compound; space group; theory; result
ZrFeCoP2; I-4m2; r2SCAN meta-GGA; calculated VBM–CBM gap 0.0 eV
Sr4CaB3N6; Im-3m; r2SCAN meta-GGA; "shortest B–N bond length 1.35 Å; shortest Ca–N bond length 2.45 Å; shortest Sr–N bond length 2.74 Å"
La2YSc; Pmmm; r2SCAN meta-GGA; volume 33 Å3/atom
Nb6RhZn; I4/mmm; r2SCAN meta-GGA; "CIE L* 83; a* value -1; b* 2; CIELAB chroma 2"
NiSiAsO; P4/nmm; r2SCAN meta-GGA; "CIE L* 75; a* value -1; b* 4; CIELAB chroma 4"
CuZrTiO5; P2_12_12_1; r2SCAN meta-GGA; "elastic stiffness C11 294 GPa; elastic stiffness C12 141 GPa; elastic stiffness C13 99.0 GPa; elastic stiffness C22 250 GPa; elastic stiffness C23 98.0 GPa; elastic stiffness C33 215 GPa"
V3W2Mo3; Immm; r2SCAN meta-GGA; "average Bader charge of V 0.64 e; average Bader charge of W -0.45 e; average Bader charge of Mo -0.34 e"
Ag2Ga5Al5; C2/m; r2SCAN meta-GGA; "principal component of the electric field gradient at the silver site -3.27 ×10²¹ V/m²; η of the EFG at Ag 0.79"